When an aluminum–carbon defect pair (Al_Si–C_Si) in β-silicon carbide (3C polytype, charge 0, spin 1/2, about Cs symmetry, nucleus: Si with 4 C at 1.86 to 1.94 Å, 1.94 Å from the atom with the most spin, mean of 2 alike) is calculated with DD-PBE0 on HSE06 geometries, the spin density integrated over the atom's Voronoi cell is 0.006 electrons.
When the gas-phase oxidative addition PtCl2(CO)2 + GeH4 → PtH(GeH3)Cl2(CO)2 is calculated with ωB97M-V//ωB97X-D3(BJ), the Eckart-barrier tunneling enhancement factor at the highest saddle point at 100 °C is 1, the Eckart-barrier tunneling enhancement factor at the highest saddle point at 200 °C is 1, the Eckart-barrier tunneling enhancement factor at the highest saddle point at 300 °C is 1 and the Eckart-barrier tunneling enhancement factor at the highest saddle point at 400 °C is 1.
When N-substituted InP (F-43m, P-site dopant fraction 6.25%, dopant concentration 1.2×10²¹ cm⁻³) (neutral dopants in a periodic supercell, lattice constants fixed at the undoped r2SCAN+rVV10 values, without SOC) is calculated with TASK on r²SCAN geometries (remark: the same calculation in HSE06 missed its lab check), the calculated doping-induced band gap change between the host-like band edges is -0.653 eV.
We ran HSE06 hybrid DFT on a scandium–lithium defect pair (Sc_Hf–Li_i) in monoclinic hafnia (minimum-energy configuration at every charge state) (remark: not checked against measurements) and found that its lowest eigenvalue of the elastic dipole tensor in charge state 0 (positive for lattice expansion) is -2.6 eV, its median of the three elastic dipole tensor eigenvalues for the defect with charge 0 (positive when the crystal tends to expand) is 0.3 eV and its highest principal component of the elastic dipole tensor, P_max (charge state 0, positive for expansion of the host) is 7.2 eV.